At the LAK on r2SCAN geometries level, an O atom (bonded to 3 Ga; 2.50 Å from the defect) at interstitial H (charge -1; as H on metal; nearest metals Ga at 1.6 Å, Ga at 2.3 Å, Ga at 2.4 Å, Ga at 2.9 Å and In at 3.2 Å) in In-Ga-O in the amorphous phase (In:Ga at. ratio 1:5) (remark: such values missed their lab check; a learned potential made the glass; usually not the lowest form at this charge) shows a NQCC C_Q for ¹⁷O of 6.00 MHz.

According to LAK, Cl on N's site in a stack of amorphous HfO2 and amorphous SiO2 between TiN(001) electrodes with 1.7 more O per nm² (in the electrode's outer plane at interface 1 (with the amorphous HfO2), at a site bonded to 5 Ti, 8.6×10¹³ per cm²) (remark: one site in one model; only its sign was checked against measurements) has a change in electron barrier height, ΔΦB,n (positive = higher EWF) of -0.11 eV.

According to r2SCAN+rVV10, the band of the Si-O stretch of OH bonded to Si (mixed with the bend of OH bonded to Si; motion of the slab's own bonds; 5 modes per cell) at the reacting site before the step O-SiMe3* + MoO2Cl2 → O-MoO2Cl* + SiMe3Cl (earlier: SiMe3(NMe2) binds at O-H and loses NMe2 as HNMe2) on α-cristobalite SiO2(101) with 4.9 single silanols per nm² (1.6 nm² cell) (remark: such values missed their lab check in r2SCAN+rVV10) has an intensity-weighted mean harmonic frequency of 920 cm⁻¹ and a harmonic frequency with H replaced by D of 902 cm⁻¹.

According to r2SCAN+rVV10, rutile TiO2 with 1 In for Ti and 1 Cl for O in 16 formula units (lowest arrangement found, stress-free, space group Cm) (remark: not checked against measurements; the rutile cell can't hold a distortion that may lower it) has an effective co-ordination number of indium of 6, a max. In displacement from ideal site of 0.08 Å, a max. O displacement from ideal site of 0.26 Å and a max. Cl displacement from ideal site of 0.19 Å.

At the level of a mean-field microkinetic model on r2SCAN+rVV10//rev-vdW-DF2 (worse than guessing on published processes), thermal ALD of Al3Ti on Al-terminated Al3Ti(110) from Ti(N(CH3)2)4, then Al(C2H5)3 (doses: 10 Pa for 2 s then 100 Pa for 10 s, with 5 s purges) (remark: this model missed its lab check; the model has no sink for the precursor's carbon, so any that stays limits growth; saturation is unsure, as dense layers rebuild the surface; the cycles deposit an excess of the co-reactant's metal, with solid C favoured; the co-reactant alone keeps depositing its own metal) shows a net GPC (Al, 400 °C) of 5.5 atoms/nm².

According to PBEsol, a single P adatom on the Al(111) surface (remark: not checked against measurements) has an adsorption energy relative to the free atom (negative = bound) of -4.735 eV.

According to PBEsol, the band of the O-H stretch of OH bonded to Si (one mode per cell) at the reacting site after the step O-H* + O-MoO2Cl* → (O)2MoO2* + HCl (earlier: MoO2Cl2 binds at O-H and loses Cl as HCl) on fully passivated Si(100)-2×1 with one OH on each dimer atom along one side of the row and one H on each along the other (computational cell 1.2 nm² in area) (remark: the product may have lower forms) has a mean length of the bonds involved in the stretch of 0.973 Å.

At the transition-state theory on r2SCAN+rVV10 level, the reaction Ca-O + H2 → Ca-H + H-O of one molecule with one Ca-O bond in amorphous CaMgSi2O6 (at one 2.47 Å bond picked as typical, with the attacked Ca bonded to 5 O, and the leaving O to 1 Si, 2 Mg and 1 Ca at angles of 92°, 97° and 117° to the bond) (remark: not checked against measurements; a learned potential made the glass; other bonds change too; rough, as the saddle's unstable mode wasn't resolved; no tunnelling or back reaction) shows a log10 of the pre-exponential factor in s⁻¹ at 25 °C, including the zero-point contribution of 11.5, a log10 of the pre-exponential factor in s⁻¹ at 400 °C, including the zero-point contribution of 11.8 and a log10 of the pre-exponential factor in s⁻¹ at 900 °C, including the zero-point contribution of 11.8.

At the DD-PBE0 on HSE06 geometries level, the complex formed by sulfur incorporated on the oxygen sublattice and sulfur incorporated on the oxygen sublattice in zinc monoxide (ZnO) (charge +1, spin 1/2, about Cs symmetry, nucleus: S with 4 Zn at 2.27 to 2.34 Å, part of the defect and with the most spin, mean of 2 alike) (remark: this charge is never the stable one; the isotropic part lacks core polarization) shows a ³³S Fermi contact hyperfine coupling of 29.7 MHz and an anisotropic ³³S hyperfine parameter b (A∥ = a + 2b) of 38.0 MHz.

At the harmonic transition-state theory on rev-vdW-DF2 level, acac(ads) + H₂O₂(ads) → Hacac(ads) + OOH(ads) on Co(0001) (Hacac: acetylacetone (enol), acac: acetylacetonate) (remark: this method missed its lab check on barriers; only an estimate, as no saddle converged; a reactant or product has no intact minimum; further bonds break past the saddle) shows a lg(kf/s⁻¹) at 200 °C, site-normalised, unit coverages of 6.0, a lg(kf/s⁻¹) at 300 °C, site-normalised, unit coverages of 6.9 and a lg(kf/s⁻¹) at 400 °C, site-normalised, unit coverages of 7.6.

At the r2SCAN+rVV10 on r2SCAN geometries level, an added Ca atom in a-La₂O₃ (EF − E_VBM = Eg/2) (remark: not checked against measurements; a learned potential made the glass) shows an energetically favored charge state of 2 e.

At the r2SCAN level, a Zn atom (bonded to 3 O and 1 H; to 4 O without the defect; 1.74 Å from the defect) at an O vacancy holding one H (charge -1; as H on metal; the missing O was bonded to 1 Ga and 3 Zn; nearest metals Ga at 1.6 Å, Zn at 1.7 Å, Zn at 2.1 Å, Zn at 2.2 Å and Zn at 3.0 Å) in amorphous Ga-Zn oxide (Ga:Zn = 1:5) (remark: not checked against measurements; a learned potential made the glass; it may ionize in a larger cell; metals trap two of the electrons, and in HSE06 such forms are almost never as stable as charge +1; without the cell's charged background, about 0.2 eV higher per unit of positive charge; with the core hole its sign may differ) shows an initial-state ΔBE(Zn 1s) vs. the Zn mean in the defect-free film of 0.49 eV and a defect-induced initial-state shift in the Zn 1s binding energy of the same atom of 0.34 eV.

At the optB88-vdW on rev-vdW-DF2 geometries level, an ordered monolayer of the carboxylic acid C19H38O2 (R-COOH → RCOO* + ½ H2, R = octadecyl) on pristine Ru(0001) (remark: this kind of calculation missed its lab check) shows a coverage Γ of lowest E per molecule (tested at 3.97, 4.54 and 5.29) of 4.54 molecules/nm².

According to ωB97M(2) with measured sublimation enthalpies, the reaction Ni(acac)2(g) + 8 H2O2(g) → Ni(s) + 10 CO2(g) + 15 H2(g) (acac: acetylacetonate) (remark: the same calculation in ωB97M-V missed its lab check) has a 298 K reaction enthalpy of -21.51 eV.

At the HSE06 level, the complex formed by aluminum incorporated on the titanium sublattice and the oxygen vacancy in antiferrodistortive strontium titanium trioxide (charge +2, spin 1/2, on the O site with 4 Sr and 2 Ti at a mean 2.49 Å, about C1 symmetry, nucleus: Al with 5 O at 1.78 to 1.85 Å, part of the defect, 1.84 Å from the atom with the most spin) (remark: some of the distortion may be the host's own; the isotropic part lacks core polarization) shows a ²⁷Al isotropic hyperfine coupling constant of -31.0 MHz and an axial part b of the aluminum-27 hyperfine interaction (A∥ = A_iso + 2b) of -0.76 MHz.

At the r2SCAN level, an O atom (bonded to 2 Ga and 1 Zn; 2.76 Å from the defect) at an O vacancy holding two H (charge 0; as two H on metals; the missing O was bonded to 3 Ga; nearest metals Ga at 1.7 Å, Ga at 1.9 Å, Ga at 2.0 Å, Ga at 3.2 Å and Zn at 3.2 Å) in Ga-Zn-O in the amorphous phase (Ga:Zn at. ratio 5:1) (remark: such values missed their lab check; a learned potential made the glass; includes a lasting rearrangement of the glass) shows a NQCC C_Q for ¹⁷O of 5.52 MHz and an electric field gradient asymmetry parameter of 0.79.

At the optB86b-vdW on r2SCAN geometries level, vacancy-mediated migration of lanthanum in hafnium(IV) carbide (HfC) (space group Fm3̄m, cubic) (substitutional on the Hf site, paired with a Hf vacancy, chemical potentials limited by the elemental phases or spontaneous vacancy formation, competing compounds neglected) (remark: the same calculation in r2SCAN missed its lab check; an upper bound; a lower path may be missing; diffusion in real samples may be far faster) shows an Ea for diffusion, equilibrium cv, Hf-rich of 10.73 eV and an Ea for diffusion, equilibrium cv, C-rich of 9.31 eV.

At the HSE06 on r2SCAN geometries level, Cu interstitial at the Ga-core Lomer dislocation in gallium monophosphide (GaP) (space group F4̄3m, cubic) (Burgers vector 1/2⟨110⟩, line along ⟨110⟩, glide plane (001), core structure: 5/7 ring, one defect per 15.4 Å of line) (remark: not checked against measurements; the crystal between the cell's cores is strongly sheared) shows a ground-state charge of the core-segregated defect with EF at the middle of the band gap of 1 e, a thermodynamically stable defect charge state in bulk, midgap Fermi level of 1 e and a (+1/-1) transition level above the bulk valence band maximum for the defect in bulk material of 2.07 eV.

According to ωB97M-V/SMD//B3LYP-D4, the second intermediate in the aqueous cleavage of the Si-O bond of Si(OH)2F-OH by H3PO4 with H3O⁺ (3 further explicit waters, etchant at 1 mol/L, its parts already together, associative path; at this point: adduct) has a Wiberg bond index of the Si–O bond to the leaving group of 0.71, an IAO-derived charge of the silicon center of 1.96 e and a partial charge on the leaving oxygen from intrinsic atomic orbital analysis of -0.87 e.

According to detailed balance with unit sticking on r2SCAN+rVV10//rev-vdW-DF2, atomic I adsorbed on Al-terminated D023-ZrAl3(110) (remark: the same calculation in rev-vdW-DF2 missed its lab check on binding energies) has a log10(k_des/s⁻¹) at 200 °C of -19.3, a log10(k_des/s⁻¹) at 300 °C of -13.5 and a log10(k_des/s⁻¹) at 400 °C of -9.5.

At the HSE06 on r2SCAN geometries level, a Ga atom (bonded to 4 O; to 5 O without the defect; 1.96 Å from the defect) at an O vacancy (charge 0; the missing O was bonded to 3 Ga; nearest metals Ga at 1.4 Å, Ga at 1.6 Å, Ga at 2.0 Å, Zn at 3.4 Å and Ga at 3.5 Å) in Ga-Zn-O in the amorphous phase (Ga:Zn at. ratio 2:1) (remark: such values missed their lab check; a learned potential made the glass) shows a gallium-71 quadrupolar coupling C_Q of 38.6 MHz.

According to harmonic transition-state theory on RPBE//rev-vdW-DF2, the reaction Ni(tmeda)Cl2* → Ni(CH3N(CH3)CH2CHN(CH3)CH3)Cl2* + H* on Al/Ni-terminated NiAl(110) precovered with 7.3 CH3 per nm² (1.64 nm² cell, tmeda: tetramethylethylenediamine) (remark: may be too fast, as any rise to the separated fragments isn't counted; may be bound too weakly, as this method favours another spin; the reactant is unbound in this method, so this means little) has a log10 k_fwd (s⁻¹) at 200 °C of -14.8, a log10 k_fwd (s⁻¹) at 300 °C of -9.8 and a log10 k_fwd (s⁻¹) at 400 °C of -6.4.

At the ωB97M-V/SMD//B3LYP-D4 level, the Si(NH₂)₂(OH)-NHSiH₃ + H₃O⁺ acid hydrolysis reaction in water (Si–N cleavage, silicon nitride cluster model) (4 extra explicit H2O, [etchant] = 1 M, associative pathway) (remark: this method missed its lab check; probably overstates the barrier, as another protonated group would leave first; ωB97M-V's Si-N barriers are far below those from measured etch rates) shows a gas-phase electronic contribution to the activation free energy at 25 °C of 70.7 kJ mol⁻¹, a solvation part of ΔG_act (continuum model, T = 25 °C) of -1.5 kJ mol⁻¹, a ΔZPVE term in ΔG‡ (25 °C) of -11.9 kJ mol⁻¹, a ΔH‡_thermal (25 °C, excl. ZPE) of -5.9 kJ mol⁻¹ and a −TΔ‡S (25 °C) of 12.9 kJ mol⁻¹.

According to r2SCAN, indium monoarsenide (InAs) (space group F4̄3m, cubic) (pure shear stress on the (111) plane in the [112̄] direction) has a min. phonon freq. (31.5% shear strain, small-supercell q-points, excl. Γ acoustic modes, imaginary if < 0) of 0.84 THz.

According to r2SCAN, Y on Al's site next to interstitial H in wurtzite AlN (space group P63mc) (charge +1, atom: N with 1 H at 1.02 Å, 3 Al at 1.95 to 1.98 Å and 1 Y at 2.21 Å, 1.0 Å from the defect) has a ground-state partial charge on nitrogen from Bader analysis of -2.06 e and a change in N Bader charge relative to the perfect crystal of 0.34 e.

At the rev-vdW-DF2//r2SCAN+rVV10 level, the removal of one surface atom as Ni(g) on initially clean NiSi(010) (Pnma setting, b the shortest axis) after adsorption of 14.2 O/nm² (periodic surface cell, 1.13 nm² in area) (remark: not checked against measurements; a rebuilt layer, which a real surface needn't reach; an upper bound; the starting surface has a lower form) shows an E_removal (easiest site found, any ligands from the surface) of 5.65 eV.

At the LAK on r2SCAN geometries level, an O atom (bonded to 1 Ga and 2 Zn; 3.16 Å from the defect) at interstitial H (charge -1; as a hydroxyl; nearest metals Ga at 2.4 Å, Zn at 2.5 Å, Zn at 2.5 Å, Zn at 2.7 Å and Zn at 2.7 Å) in amorphous Ga-Zn oxide (Ga:Zn = 1:2) (remark: such values missed their lab check; a learned potential made the glass; metals trap two of the electrons, and in HSE06 such forms are almost never as stable as charge +1; includes a lasting rearrangement of the glass) shows a NQCC C_Q for ¹⁷O of 4.59 MHz.

At the RPBE on rescaled rev-vdW-DF2 geometries level, zirconium substituted for one silicon atom 2.6 Å beneath the silicon-terminated (011) surface of RhSi with the MnP-type structure (unit cell with b < a < c) (remark: the same calculation in rev-vdW-DF2 missed its lab check on pure metals) shows a ΔE_sub (Zr from Zr(s), Si to Si(s)) of 0.41 eV.

At the HSE06 level, Pt on Al's site in alpha-Al2O3 (space group R-3c) (charge -3, Pt relaxed off the site) shows a 4th shortest Pt···O contact distance among O atoms adjacent to Pt or to its initial position of 2.68 Å, a longitudinal spring constant between platinum and its 4th nearest oxygen atom among the neighbors of its relaxed and initial positions of 3.3 eV/Å², a 5th shortest Pt···O contact distance among O atoms adjacent to Pt or to its initial position of 2.92 Å, a longitudinal spring constant between platinum and its 5th nearest oxygen atom among the neighbors of its relaxed and initial positions of 1.3 eV/Å², a 6th shortest Pt···O contact distance among O atoms adjacent to Pt or to its initial position of 2.94 Å and a longitudinal spring constant between platinum and its 6th nearest oxygen atom among the neighbors of its relaxed and initial positions of 1.0 eV/Å².

According to r2SCAN with a full core hole, an O atom (neighbours In at 2.17 Å (which has 5 O), In at 2.20 Å (5 O), In at 2.29 Å (5 O), In at 2.45 Å (5 O); 2.4 Å from the defect) at an O vacancy (charge +2; the missing O was bonded to 3 In; nearest metals In at 2.5 Å, In at 2.6 Å, In at 2.6 Å, In at 3.4 Å and In at 3.4 Å) in In-Zn-O in the amorphous phase (In:Zn at. ratio 5:1) (spectrum broadened by 1 eV, photon energies calibrated using the experimental ZnO peak) (remark: not checked against measurements; a learned potential made the glass) has an O K-edge σ_abs at peak 1 of 3 of 1.44 Mb, an O K-edge absorption cross section at the 2nd of 3 peaks of 0.66 Mb and an O K-edge XANES peak cross-section (peak 3 of 3) of 0.37 Mb.

According to PBEsol, Pca21 ZrO₂ with N replacing 3.12% of the anions and Cl replacing 3.12% of the anions (no applied stress or strain, modeled with a Zr₃₂O₆₀N₂Cl₂ cell) (remark: not checked against measurements) has a mean optical dielectric constant of 5.70.

According to r2SCAN, the Σ3 (112)[11̄0] symmetric tilt CSL boundary in CsCl-type IrAl with Ir substituted by Ag (A = 0.88 nm² per solute) (remark: not checked against measurements) has a segregation energy at the most stable site, relative to a substitutional site in bulk IrAl (negative = favorable segregation) of -0.76 eV.